Sc4Sb2PTe (space group P4/mmm, no. 123)
functional: DFT-LDA
density of states within about 0.2 eV of the Fermi level: 0.296 states/eV per atom

MnCrF6 (space group R-3, no. 148), fixed CdCrF6 cell
functional: r2SCAN+rVV10
density of states within about 0.2 eV of the Fermi level: 0.664 states/eV per atom
spin polarisation near the Fermi level: 100 %
largest spin moment on one atom: 3.640 μB

NbPd2 (space group Immm), at 3 GPa
functional: r2SCAN-L
density of states within about 0.2 eV of the Fermi level: 0.613 states/eV per atom
mean Fermi velocity: 5.501 10⁵ m/s

CdAsI (space group P21/m, no. 11), -3% biaxial strain parallel to (001)
functional: DFT-LDA
density of states within about 0.2 eV of the Fermi level: 0.158 states/eV per atom
energy relative to the unstrained cell: 8.449 meV/atom
mean in-plane stress, positive in tension: -1.516 GPa

La4SnPTe2 (space group P2/m, no. 10)
functional: DFT (PBEsol)
density of states within about 0.2 eV of the Fermi level: 0.381 states/eV per atom

YScAu2Si2 (space group P3m1, no. 156), fixed YScAu2Ge2 cell
functional: HSE06 hybrid DFT
remark: doubtful: the average over energy may be far from the value at the Fermi level itself, and can even change the other way
density of states within about 0.2 eV of the Fermi level: 0.207 states/eV per atom

SrMgPt2Si2 (space group P-3m1, no. 164)
functional: OFR2
density of states within about 0.2 eV of the Fermi level: 0.371 states/eV per atom

HfTiN2 (space group Pmmn, no. 59)
functional: r2SCAN meta-GGA
density of states within about 0.2 eV of the Fermi level: 0.350 states/eV per atom

Mn2Ag3 (space group I4/mmm, no. 139)
functional: r2SCAN meta-GGA
remark: not the ground state
density of states within about 0.2 eV of the Fermi level: 0.415 states/eV per atom
spin polarisation near the Fermi level: -30.42 %
largest spin moment on one atom: 4.183 μB

PuIr3B2 (space group P6/mmm, no. 191), +2.4% equibiaxial strain in (0001), other strain components zero
functional: HSE12s
density of states within about 0.2 eV of the Fermi level: 0.300 states/eV per atom
spin polarisation near the Fermi level: 42.08 %
largest spin moment on one atom: 5.129 μB
energy relative to the unstrained cell: 28.66 meV/atom
mean in-plane stress, positive in tension: 13.21 GPa

YPtPdIn (space group P63mc, no. 186)
functional: HSE06 hybrid DFT
density of states within about 0.2 eV of the Fermi level: 0.479 states/eV per atom

Ge4Si3C (space group R3m, no. 160), +3% equibiaxial strain in (11-20), other strain components zero
functional: DFT (PBEsol)
density of states within about 0.2 eV of the Fermi level: 0.066 states/eV per atom
energy relative to the unstrained cell: 21.85 meV/atom
mean in-plane stress, positive in tension: 5.819 GPa